First-principles data

When VZn (P4/nmm) is calculated with r²SCAN, the computed band gap is 0.00 eV.
When Mg6Se8Ti (Fm-3m) is calculated with HSE06, the computed band gap is 1.77 eV.
When Co4PtCu (Pmm2) is calculated with HSE12 (remark: doubtful: the cell isn't fully relaxed), the computed band gap is 0.00 eV.
We ran HSE06 on C10H14N4NiO10 (P-1) (at 2 GPa) and found that its computed band gap is 3.95 eV.